First-principles data

| Crystal | Space group | Case | Functional | Result |
|---|---|---|---|---|
| Ti5HfCN5 | Cm | -1% uniaxial strain along [100] | PBE | distance from hafnium to the furthest atom in its first coordination sphere 2.200 Å; average strain perpendicular to the loading direction 0.186 % |
| ZrHfO₄ | #59 | -3% biaxial strain parallel to (001) | PBEsol | distance from hafnium to the furthest atom in its first coordination sphere 2.032 Å; strain perpendicular to the (001) plane 1.542 % |
| HfMoP2 | Imm2 | -2.4% uniaxial strain along [100] | PBE | distance from hafnium to the furthest atom in its first coordination sphere 2.622 Å; average strain perpendicular to the loading direction 0.790 % |
| Hf2TiVN4 | P2/m | -2.4% biaxial strain in the (001) plane | PBE | distance from hafnium to the furthest atom in its first coordination sphere 2.208 Å; strain perpendicular to the (001) plane 1.715 % |
| Ti₂HfPb₃O₉ | #65 | at 2 GPa | LDA | distance from hafnium to the furthest atom in its first coordination sphere 2.045 Å; change in cell volume -1.019 % |
| Zr₂Hf₃N₅ | #12 | -1.6% axial strain in the [001] direction | PBE | distance from hafnium to the furthest atom in its first coordination sphere 2.286 Å; average strain perpendicular to the loading direction 0.361 % |
| TiW₂HfO₈ | #65 | -0.5% axial strain in the [001] direction | r2SCAN | distance from hafnium to the furthest atom in its first coordination sphere 2.140 Å; average strain perpendicular to the loading direction 0.158 % |
| HfGe₂SiO₈ | #65 | +3.6% axial strain in the [010] direction | PBEsol | distance from hafnium to the furthest atom in its first coordination sphere 2.112 Å; average strain perpendicular to the loading direction -0.235 % |
| SnHfZrPb₃O₉ | #6 | +1% axial strain in the [100] direction | PBEsol | distance from hafnium to the furthest atom in its first coordination sphere 2.199 Å; average strain perpendicular to the loading direction -0.246 % |
| Zr₂Hf₅N₇ | #12 | at 9 GPa | PBE | distance from hafnium to the furthest atom in its first coordination sphere 2.261 Å; change in cell volume -3.146 % |
| PtHfS₂Se₂ | #6 | -1% axial strain in the [010] direction | PBE+D3(BJ) | distance from hafnium to the furthest atom in its first coordination sphere 2.714 Å |
| HfZrSi2 | Pmc21 | +1.6% biaxial strain in the (010) plane | PBE | distance from hafnium to the furthest atom in its first coordination sphere 2.929 Å; strain perpendicular to the (010) plane -0.823 % |
| V₂Zr₄HfN₇ | #8 | -2% biaxial strain parallel to (001) | PBEsol | distance from hafnium to the furthest atom in its first coordination sphere 2.320 Å; strain perpendicular to the (001) plane 1.343 % |
| Ti₃HfSi₄ | #47 | +1% biaxial strain parallel to (001) | PBE | distance from hafnium to the furthest atom in its first coordination sphere 2.919 Å; strain perpendicular to the (001) plane -0.867 % |
| ZrHfCaBaO₆ | #47 | - | PBEsol | distance from hafnium to the furthest atom in its first coordination sphere 2.062 Å |
| HfSn₂GeSi₂N₈ | #8 | -0.8% axial strain in the [001] direction | PBEsol | distance from hafnium to the furthest atom in its first coordination sphere 2.225 Å; average strain perpendicular to the loading direction 0.168 % |
| V₂TiHfO₈ | #8 | -1.2% biaxial strain parallel to (010) | PBEsol | distance from hafnium to the furthest atom in its first coordination sphere 2.106 Å; strain perpendicular to the (010) plane 0.801 % |
| Sn₂HfSiO₈ | #47 | +1% biaxial strain parallel to (001) | r2SCAN | distance from hafnium to the furthest atom in its first coordination sphere 2.034 Å; strain perpendicular to the (001) plane -0.329 % |
| HfZr3O8 | Amm2 | - | PBE | distance from hafnium to the furthest atom in its first coordination sphere 2.067 Å |
| ZrHfGe₂O₈ | #47 | +1% biaxial strain parallel to (001) | PBE | distance from hafnium to the furthest atom in its first coordination sphere 2.098 Å; strain perpendicular to the (001) plane -0.345 % |